formula; symmetry; case; functional; remark; result
3R-InAgO2; -; Mn substitutional on In, 1 in 7; r2SCAN+rVV10; -; "M_tot per cell 4 Bohr magnetons; largest single-site spin moment (m_max) 3.509 Bohr magnetons"
Ca2Zn3Ge; Pmc21; (110) surface, 7.6 Å film; HSE06; -; calculated electronic band gap 0.00 eV
Cr4GeC2As; P-6m2; N substituting for C, 1 in 8; PBEsol; doubtful; "lattice constant a 2.938 Å; c lattice constant 11.63 Å; mean dopant–neighbour distance over the 6 closest atoms 1.951 Å; atomic volume change ΔΩ/Ω0 -0.026 %"
(101)-oriented MoSi2-type AlAu2 surface; -; 9.3 Å film; MS0; doubtful: it includes the strain energy of another functional's geometry; surface energy 1.47 J m-2
Fe4Pt3Ni; P4/mmm; (110) surface, 5.6 Å film; PBEsol; -; work function Φ 5.07 eV
ZrV2B2; I4/mmm; Ta substituting for V, 1 in 10; optB88-vdW; -; density of electronic states g(E) within roughly 0.4 eV on either side of the Fermi level 0.524 states/eV per atom
hexagonal Pd2Ge; -; -; PET-OMat-S (machine-learned potential); -; formation energy per atom -0.53 eV per atom
ZnAu3Y4; No. 123; Sn substitutional on Zn, 1 in 4; WC; -; density of electronic states g(E) within roughly 0.4 eV on either side of the Fermi level 0.731 states/eV per atom